Computed values

ordered KHf0.25Ti0.75S2 (space group R-3m, rhombohedral); PET-MAD-S 1.6 (machine-learned potential); Debye temperature ΘD from the average sound velocity: 370.9 K
CaZnSbH (space group R-3m, rhombohedral); PBEsol; Debye temperature ΘD from the average sound velocity: 318.4 K
Hf2PdSi2 (space group Immm, orthorhombic); PBEsol; Debye temperature ΘD from the average sound velocity: 401.9 K
K5RbBr6 (space group Cm, monoclinic); HSE06; Debye temperature ΘD from the average sound velocity: 156.9 K
Sn2Si5GeC2 (space group Cm); PET-OMAD-S (machine-learned potential); Debye temperature ΘD from the average sound velocity: 341.7 K
HfTiCu (space group I4mm, tetragonal); PBEsol; Debye temperature ΘD from the average sound velocity: 322.6 K
Sc4TlIn3Se8 (space group R-3m); MACE-MPA-0 (machine-learned potential); Debye temperature ΘD from the average sound velocity: 235.2 K
BPSe4 (space group I-4); PBEsol; Debye temperature ΘD from the average sound velocity: 250.8 K